Computed values

compound & space group & case & functional & result \\
\hline
intermetallic ScFeAl2 & P4/mmm & neutral Al vacancy (VAl), simulation box of 32 atoms & PBEsol+DMFT & largest persistent d-electron local moment in the paramagnet 0.810 Bohr magnetons; largest instantaneous d-shell moment m_inst 1.847 Bohr magnetons \\
intermetallic TaWCr2 & P4/mmm & Hf-for-Ta substitution (HfTa), with 25% hafnium & PBEsol+DMFT & largest persistent d-electron local moment in the paramagnet 0.168 Bohr magnetons; largest instantaneous d-shell moment m_inst 1.873 Bohr magnetons \\
D019 Fe3Ge & - & Pb-for-Ge substitution (PbGe), 1 in every 6 substituted & PBEsol+DMFT & largest persistent d-electron local moment in the paramagnet 1.731 Bohr magnetons; largest instantaneous d-shell moment m_inst 2.310 Bohr magnetons \\
intermetallic CoPt4Zn & P4/mmm & (110)-oriented surface, 5.8 Å thin film & PBEsol+DMFT & largest persistent d-electron local moment in the paramagnet 1.866 Bohr magnetons; largest instantaneous d-shell moment m_inst 2.057 Bohr magnetons \\
intermetallic Ti3Co2Zn & P4/mmm & - & PBEsol+DMFT & largest persistent d-electron local moment in the paramagnet 0.392 Bohr magnetons; largest instantaneous d-shell moment m_inst 1.679 Bohr magnetons; mass enhancement factor 1.492 \\
intermetallic WMn2Ga & Fm-3m & neutral Ga vacancy (VGa), simulation box of 32 atoms & PBEsol+DMFT & largest persistent d-electron local moment in the paramagnet 1.050 Bohr magnetons; largest instantaneous d-shell moment m_inst 2.194 Bohr magnetons \\
post-perovskite MgGeO3 & - & Mn-for-Ge substitution (MnGe), 1 in every 6 substituted & PBEsol+DMFT & largest persistent d-electron local moment in the paramagnet 2.979 Bohr magnetons; largest instantaneous d-shell moment m_inst 3.176 Bohr magnetons \\
V2CAs2 & R-3m & - & PBEsol+DMFT & largest persistent d-electron local moment in the paramagnet 0.145 Bohr magnetons; largest instantaneous d-shell moment m_inst 1.778 Bohr magnetons; mass enhancement factor 1.152 \\
intermetallic Ru3NiAl4 & Pmmm & Co-for-Ni substitution (CoNi), with 25% cobalt & PBEsol+DMFT & largest persistent d-electron local moment in the paramagnet 0.339 Bohr magnetons; largest instantaneous d-shell moment m_inst 1.376 Bohr magnetons \\
intermetallic TaCo2 & Fd-3m & Re-for-Co substitution (ReCo), 1 in every 16 substituted & PBEsol+DMFT & largest persistent d-electron local moment in the paramagnet 0.257 Bohr magnetons; largest instantaneous d-shell moment m_inst 1.482 Bohr magnetons \\
intermetallic VMnAl2 & F-43m & (110)-oriented surface, 12.4 Å thin film & PBEsol+DMFT & largest persistent d-electron local moment in the paramagnet 1.943 Bohr magnetons; largest instantaneous d-shell moment m_inst 2.689 Bohr magnetons; mass enhancement factor 2.586 \\
NbVAs2Te2 & C2/c & - & PBEsol+DMFT & largest persistent d-electron local moment in the paramagnet 1.257 Bohr magnetons; largest instantaneous d-shell moment m_inst 2.204 Bohr magnetons; mass enhancement factor 2.095 \\